Q: What does DFT-r2SCAN give for tetragonal V-Mn-Ga compound VMnGa2 [P4/mmm]?
A: The field gradient Vzz (V) is -0.32 ×10²¹ V/m², the field gradient's asymmetry (V) is 0.00, the quadrupole coupling size (V) is 0.407 MHz, the highest NQR line (V) is 0.087 MHz, the field gradient Vzz (Mn) is 2.56 ×10²¹ V/m² and the field gradient's asymmetry (Mn) is 0.00.

Task: estimate the r2SCAN+U result for tetragonal strontium iron aluminum oxide SrFeAlO4 [I-4].
Answer: field gradient Vzz (Al) 1.03 ×10²¹ V/m², field gradient's asymmetry (Al) 0.00, quadrupole coupling size (Al) 3.65 MHz, highest NQR line (Al) 1.10 MHz, field gradient Vzz (O) 2.81 ×10²¹ V/m² and field gradient's asymmetry (O) 0.27

Task: estimate the DFT-r2SCAN result for monoclinic BiCNa3O7Si [P2_1/m].
Answer: field gradient Vzz (Bi) 11.9 ×10²¹ V/m², field gradient's asymmetry (Bi) 0.56, quadrupole coupling size (Bi) 122 MHz, highest NQR line (Bi) 19.8 MHz, field gradient Vzz (Si) 1.23 ×10²¹ V/m² and field gradient's asymmetry (Si) 0.13

Task: estimate the DFT-r2SCAN result for Ba3Rh4Sn4 [I-43m].
Answer: field gradient Vzz (Sn) -13.8 ×10²¹ V/m² and field gradient's asymmetry (Sn) 0.00

Q: What does DFT-r2SCAN give for rhombohedral hafnium zirconium niobium nitride Hf3Zr3NbN8 [R-3m]?
A: The field gradient Vzz (Hf) is 2.49 ×10²¹ V/m², the field gradient's asymmetry (Hf) is 0.33, the quadrupole coupling size (Hf) is 203 MHz, the highest NQR line (Hf) is 43.0 MHz, the field gradient Vzz (Zr) is -1.00 ×10²¹ V/m² and the field gradient's asymmetry (Zr) is 0.12.

Q: What does r2SCAN+U give for rhombohedral manganese indium titanium oxide MnIn2TiO6 [R3]?
A: The field gradient Vzz (Mn) is 3.24 ×10²¹ V/m², the field gradient's asymmetry (Mn) is 0.00, the quadrupole coupling size (Mn) is 25.9 MHz, the highest NQR line (Mn) is 7.76 MHz, the field gradient Vzz (Ti) is 1.88 ×10²¹ V/m² and the field gradient's asymmetry (Ti) is 0.00.

Task: estimate the DFT-r2SCAN result for orthorhombic Ti-Al compound Ti2Al [Cmcm].
Answer: field gradient Vzz (Al) 2.13 ×10²¹ V/m², field gradient's asymmetry (Al) 0.05, quadrupole coupling size (Al) 7.56 MHz and highest NQR line (Al) 2.27 MHz

Q: What does DFT-r2SCAN give for cubic Y-Co-Cu compound Y12Co6Cu [Im-3]?
A: The field gradient Vzz (Cu) is 0.00 ×10²¹ V/m².

Task: estimate the DFT-r2SCAN result for Ag2HgSF2 [Cmcm].
Answer: field gradient Vzz (F) 6.45 ×10²¹ V/m² and field gradient's asymmetry (F) 0.31

Task: estimate the DFT-r2SCAN result for CaAgGe2O6 [C2/c].
Answer: field gradient Vzz (Ag) -4.01 ×10²¹ V/m², field gradient's asymmetry (Ag) 0.79, field gradient Vzz (Ca) 0.94 ×10²¹ V/m², field gradient's asymmetry (Ca) 0.90, quadrupole coupling size (Ca) 0.928 MHz and highest NQR line (Ca) 0.181 MHz

Q: What does DFT-r2SCAN give for tetragonal Ca-Ag-Ga compound Ca2AgGa2 [P4/mbm]?
A: The field gradient Vzz (Ca) is 2.40 ×10²¹ V/m², the field gradient's asymmetry (Ca) is 0.26, the quadrupole coupling size (Ca) is 2.37 MHz, the highest NQR line (Ca) is 0.503 MHz, the field gradient Vzz (Ag) is 10.2 ×10²¹ V/m² and the field gradient's asymmetry (Ag) is 0.00.

Task: estimate the DFT-r2SCAN result for orthorhombic titanium iron boride Ti2FeB2 [Cmmm].
Answer: field gradient Vzz (Ti) -1.12 ×10²¹ V/m², field gradient's asymmetry (Ti) 0.33, quadrupole coupling size (Ti) 6.70 MHz, highest NQR line (Ti) 1.42 MHz, field gradient Vzz (Fe) -3.20 ×10²¹ V/m² and field gradient's asymmetry (Fe) 0.55